First-principles data

HSE06 on r2SCAN geometries gives a metal with a share of the trapped electrons at an O vacancy (charge 0) in amorphous In-Ga oxide (In:Ga = 2:1) (remark: such values missed their lab check, which had only other elements; a learned potential made the glass; some sites may ionize in a larger cell; some sites aren't minima in HSE06; some sites include a lasting rearrangement of the glass) a site-averaged magnitude of C_Q for ¹¹⁵In coordinated to 5 O (19 sites) of 193 MHz.

HSE06 on r2SCAN geometries predicts that the nearest metal to an H on metal at interstitial H (charge -1) in amorphous In-Ga-Zn oxide (In:Ga:Zn = 3:2:1) (remark: such values missed their lab check, which had only other elements; a learned potential made the glass; some sites aren't minima in HSE06; some sites include a lasting rearrangement of the glass; most sites probably have a lower form) has a mean absolute ¹¹⁵In NQCC (C_Q) for 16 sites occupied by In of 292 MHz, a smallest ¹¹⁵In NMR quadrupolar coupling magnitude C_Q among 16 sites where the atom in question is indium of 181 MHz, an upper end of the range of ¹¹⁵In C_Q magnitudes at 16 indium sites of 496 MHz, a 1σ width of the distribution of indium-115 quadrupolar coupling (C_Q) magnitudes over 16 In sites of 103 MHz, a ⟨abs(C_Q)⟩ of ¹¹⁵In over 5 sites bonded to 4 O and 1 H of 326 MHz and a ⟨abs(C_Q)⟩ of ¹¹⁵In over 10 sites bonded to 5 O and 1 H of 286 MHz.